| Compound | Case | Functional | Remark | Result |
|---|---|---|---|---|
| an N vacancy near the interface of Al2SiO5 on GaN(0001) | 6.2 Å into the GaN from interface 2, the N face, (000-1), of GaN against Al2SiO5, total charge +2, reaction: H in the N vacancy → the vacancy + H on a nearby anion | HISS + transition-state theory with a kT/h prefactor | one path at one site in one model; not checked against measurements | log₁₀ of the forward reaction rate (s⁻¹) including zero-point energy at 125 °C -19.8; log₁₀ of the forward reaction rate (s⁻¹) including zero-point energy at 400 °C -6.2 |
| O vacancy near the interface of SiO<sub>2</sub> on the polar faces of Al<sub>0.25</sub>Ga<sub>0.75</sub>N | 3.0 Å into the amorphous SiO2 from interface 1, the metal face, (0001), of Al0.25Ga0.75N against SiO2, total charge 0, reaction: Si-Si + H2 → Si-H + H-Si | HISS + transition-state theory with a kT/h prefactor | one path at one site in one model; an end point may not be fully relaxed; not checked against measurements | log₁₀ of the forward reaction rate (s⁻¹) including zero-point energy at 125 °C 5.9; log₁₀ of the forward reaction rate (s⁻¹) including zero-point energy at 400 °C 9.0; zero-point-corrected log10 of the reverse reaction rate in s⁻¹ at 125 °C -13.3; zero-point-corrected log10 of the reverse reaction rate in s⁻¹ at 400 °C -2.4 |
| vacant O site near the boundary between Al<sub>2</sub>O<sub>3</sub> and GaN(0001) | 4.8 Å into the amorphous Al2O3 from interface 1, the Ga face, (0001), of GaN against Al2O3, total charge +2, reaction: H in the O vacancy + H on a nearby anion → the vacancy + H2 | HSE06 + transition-state theory with a kT/h prefactor | one path at one site in one model; not checked against measurements | log₁₀ of the forward reaction rate (s⁻¹) including zero-point energy at 125 °C -0.4; log₁₀ of the forward reaction rate (s⁻¹) including zero-point energy at 400 °C 5.3; zero-point-corrected log10 of the reverse reaction rate in s⁻¹ at 125 °C 9.5; zero-point-corrected log10 of the reverse reaction rate in s⁻¹ at 400 °C 11.1 |
| unbroken Si-N bond near the Si<sub>4</sub>O<sub>5</sub>N<sub>2</sub>-on-Si(001) interface | 0.9 Å into the Si from interface 1, total charge 0, reaction: Si-N + H2O → Si-OH + H-N | RPBE + transition-state theory with a kT/h prefactor | one path at one site in one model; an end point may not be fully relaxed; not checked against measurements | log₁₀ of the forward reaction rate (s⁻¹) including zero-point energy at 125 °C -38.7; log₁₀ of the forward reaction rate (s⁻¹) including zero-point energy at 400 °C -17.4; zero-point-corrected log10 of the reverse reaction rate in s⁻¹ at 125 °C -14.0; zero-point-corrected log10 of the reverse reaction rate in s⁻¹ at 400 °C -2.8 |